SnAg2Zn (#225) / DFT (PBE) / formation enthalpy 0.09 eV atom⁻¹
Bi2AlTl (#123) / SCAN / formation enthalpy 0.26 eV atom⁻¹
InCu2Co (#123) / revTPSS (remark: doubtful: it includes the strain energy of another functional's geometry) / formation enthalpy 0.12 eV atom⁻¹
NbMo2Se4 (C2/m) / DFT (PBE) (remark: doubtful: it includes the strain energy of another functional's geometry) / formation enthalpy -0.49 eV atom⁻¹
HgCd3S2Se2 (P3m1) / WC / formation enthalpy -0.49 eV atom⁻¹
GeSiO4 (#65) / DFT (r2SCAN) / formation enthalpy -2.37 eV atom⁻¹
B4Sb3P (#215) / DFT (LDA) (remark: doubtful: it includes the strain energy of another functional's geometry) / formation enthalpy 0.24 eV atom⁻¹
CoRu (#166) / SevenNet-l3i5 (machine-learned potential) (remark: not the ground state) / formation enthalpy 0.20 eV atom⁻¹
PbCr3O7 (P21/m) / PBE+U / formation enthalpy -1.90 eV atom⁻¹
AlIn2Sc3N6 (#12) / PET-MAD-S 1.6 (machine-learned potential) / formation enthalpy -1.27 eV atom⁻¹
Ti2Hf3Nb2C7 (Imm2) / MACE-MPA-0 (machine-learned potential) / formation enthalpy -0.84 eV atom⁻¹
PdRuCo4Pt2 (P2/m) / DFT (PBEsol) / formation enthalpy 0.08 eV atom⁻¹
SbVS4 (#187) / rVV10 / formation enthalpy -0.39 eV atom⁻¹
TaNbAl6 (C2/m) / DFT (LDA) (remark: doubtful: it includes the strain energy of another functional's geometry) / formation enthalpy -0.38 eV atom⁻¹
Al2Ni (#139) / DFT (PBE) / formation enthalpy -0.40 eV atom⁻¹
Li2Na3F5 (#166) / revPBE+D3(BJ) / formation enthalpy -2.97 eV atom⁻¹